1. Ni5HfAs (#123): DFT (r2SCAN) nearest-neighbour Ni–As distance 2.34 angstrom, nearest-neighbour Hf–Ni distance 2.62 angstrom, NN Ni–Ni separation 2.62 angstrom
2. Pd3NiCa2Sb4 (#115): DFT (r2SCAN) nearest-neighbour Pd–Sb distance 2.60 angstrom, nearest-neighbour Ni–Sb distance 2.62 angstrom, nearest-neighbour Ca–Ni distance 3.37 angstrom
3. Li2RhGa (F-43m): DFT (r2SCAN) nearest-neighbour Li–Ga distance 2.57 angstrom, NN Li–Li separation 2.57 angstrom, nearest-neighbour Li–Rh distance 2.57 angstrom
4. BiCs5F2 (#63): r2SCAN+rVV10 nearest-neighbour Cs–F distance 2.88 angstrom, nearest-neighbour Cs–Bi distance 3.78 angstrom
5. VCr3MgS8 (#160): DFT (r2SCAN) nearest-neighbour V–S distance 2.23 angstrom, nearest-neighbour Mg–S distance 2.37 angstrom, nearest-neighbour Cr–S distance 2.38 angstrom
6. PaCrO5 (#5): DFT (r2SCAN) nearest-neighbour Cr–O distance 1.73 angstrom, nearest-neighbour Pa–O distance 2.14 angstrom
7. Ir2RhHf3 (#123): DFT (r2SCAN) nearest-neighbour Hf–Ir distance 2.82 angstrom, nearest-neighbour Hf–Rh distance 2.83 angstrom
8. C14 Os2Ce: DFT (r2SCAN) NN Os–Os separation 2.59 angstrom, nearest-neighbour Ce–Os distance 3.10 angstrom
9. Cu2MgSc (#225): DFT (r2SCAN) nearest-neighbour Mg–Cu distance 2.75 angstrom, nearest-neighbour Sc–Cu distance 2.75 angstrom
10. C14H13N3OS (#2): r2SCAN+rVV10 nearest-neighbour H–N distance 1.02 angstrom, nearest-neighbour C–H distance 1.08 angstrom, nearest-neighbour C–O distance 1.23 angstrom, nearest-neighbour C–N distance 1.32 angstrom, NN C–C separation 1.38 angstrom, nearest-neighbour C–S distance 1.68 angstrom
11. Na2S2O6 (#162): DFT (r2SCAN) nearest-neighbour S–O distance 1.46 angstrom, nearest-neighbour Na–O distance 2.39 angstrom
12. Y2MnO2Se2 (Cmc21): DFT (r2SCAN) nearest-neighbour Mn–O distance 1.99 angstrom, nearest-neighbour Y–O distance 2.20 angstrom, nearest-neighbour Mn–Se distance 2.46 angstrom, nearest-neighbour Y–Se distance 2.98 angstrom
13. CaMgZn2Ga2 (P-3m1): DFT (r2SCAN) nearest-neighbour Zn–Ga distance 2.50 angstrom, nearest-neighbour Mg–Zn distance 2.91 angstrom, nearest-neighbour Ca–Ga distance 3.18 angstrom
14. NpK3Rb2S6 (#12): r2SCAN+rVV10 nearest-neighbour Np–S distance 2.49 angstrom, nearest-neighbour K–S distance 3.07 angstrom, nearest-neighbour Rb–S distance 3.24 angstrom
15. ZnRh2Ca8 (#8): DFT (r2SCAN) nearest-neighbour Ca–Rh distance 2.90 angstrom, nearest-neighbour Ca–Zn distance 3.18 angstrom
16. ZnKAsSe3 (#11): r2SCAN+rVV10 nearest-neighbour As–Se distance 2.41 angstrom, nearest-neighbour Zn–Se distance 2.46 angstrom, nearest-neighbour K–Se distance 3.31 angstrom
17. Sc2Ni3Pd3 (Pmmm): DFT (r2SCAN) NN Ni–Ni separation 2.66 angstrom, nearest-neighbour Ni–Pd distance 2.66 angstrom, nearest-neighbour Sc–Pd distance 2.68 angstrom
18. Re2Y5O12 (#12): DFT (r2SCAN) nearest-neighbour Re–O distance 1.95 angstrom, nearest-neighbour Y–O distance 2.21 angstrom
19. Ta2NbC2 (C2/c): DFT (r2SCAN) nearest-neighbour Ta–C distance 2.13 angstrom, nearest-neighbour Nb–C distance 2.15 angstrom
20. Ag2SiS3 (#15): DFT (r2SCAN) nearest-neighbour Si–S distance 2.15 angstrom, nearest-neighbour Ag–S distance 2.43 angstrom
21. IrZnRa2O6 (#225): DFT (r2SCAN) nearest-neighbour Ir–O distance 1.95 angstrom, nearest-neighbour Zn–O distance 2.15 angstrom, nearest-neighbour Ra–O distance 2.91 angstrom
22. NbAmCu2Ra2O8 (#123): r2SCAN+U nearest-neighbour Nb–O distance 1.96 angstrom, nearest-neighbour Cu–O distance 2.00 angstrom, nearest-neighbour Am–O distance 2.47 angstrom, nearest-neighbour Ra–O distance 2.85 angstrom
23. Rb2La2PuO6 (C2/m): r2SCAN+U nearest-neighbour Pu–O distance 2.21 angstrom, nearest-neighbour La–O distance 2.39 angstrom, nearest-neighbour Rb–O distance 2.97 angstrom
24. Co3Ta2P (#194): DFT (r2SCAN) nearest-neighbour Co–P distance 2.31 angstrom, nearest-neighbour Ta–Co distance 2.68 angstrom